DFT results

[LDA] SiC (carborundum) (R3m), freestanding sheet, 3 layers (remark: doubtful): E_vac − E_VBM = 4.5 eV [measured: SiC (cubic, F-43m): ionisation energy 7 eV (photoemission threshold)]
[rev-vdW-DF2] CaPtGe (P-62m), (10-10) surface, 6.1 Å film (remark: doubtful: it includes the strain energy of another functional's geometry): surface energy = 1.1 J/m^2
[GGA-PBEsol] Sr₃IrN₃ (P6₃/m), neutral interstitial Ir (Irᵢ), 28-atom cell: electronic DOS in a window of about ±0.4 eV centered on the Fermi energy = 0.593 states/eV per atom
[r²SCAN] SrAg₂BiF₈ (P-1), neutral Ag-site vacancy (V_Ag), 36-atom cell: mean outward NN displacement Δr around the defect = 0.234 Å, max. displacement of host atoms = 0.520 Å
[r²SCAN] CoAgCu (C2/m), (1 1 0)-oriented surface, 10.1 Å film: E_vac − E_F = 4.0 eV
[AM05] NbCo₄Ni (F-43m), neutral Ni on the Co site (Ni_Co), 24-atom cell: electronic DOS in a window of about ±0.4 eV centered on the Fermi energy = 1.463 states/eV per atom, spin polarisation near the Fermi level = -55.51 %, total magnetic moment per cell = 16.58 μ_B, maximum spin magnetic moment on a single atom = 1.180 μ_B
[LDA] Ga8Te3SeS4 (P1), neutral Te interstitial, 32-atom cell, from the pure elements (remark: doubtful: it includes the strain energy of another functional's geometry): energy of formation = 1.4 eV
[MACE-MPA-0 (machine-learned potential)] NaPdO₆I (P312): polycrystalline shear modulus in the Voigt-Reuss-Hill approximation = 27.50 GPa, E_Hill = 68.49 GPa, C11 = 156.4 GPa, C12 = 56.67 GPa, C13 = 16.00 GPa, C33 = 34.40 GPa
[rev-vdW-DF2] ordered SnSe₀.₅S₀.₅ (Pm): strong-absorption edge at α = 10 × 10⁴ cm⁻¹ = 1.191 eV, optical reflectivity at a wavelength of 589 nm = 54.92 %, 589 nm refractive index = 4.465, Im(ñ) at 589 nm = 3.123, 193 nm refractive index = 1.030, Im(ñ) at 193 nm = 1.901
[rMS-RPBEl] ZnAl₃ (P4/mmm) (remark: doubtful): Fermi velocity averaged over the Fermi surface = 10.52 10⁵ m/s
[HSE] Sr2MnFeO6 (P4/mmm): electronic DOS in a window of about ±0.4 eV centered on the Fermi energy = 0.061 states/eV per atom, spin polarisation near the Fermi level = 87.95 %, maximum spin magnetic moment on a single atom = 3.585 μ_B
[r²SCAN+D3(BJ)-ATM] Mg2TaN3 (Cmc21), (100) surface, 15.2 Å film: E_vac − E_VBM = 4.9 eV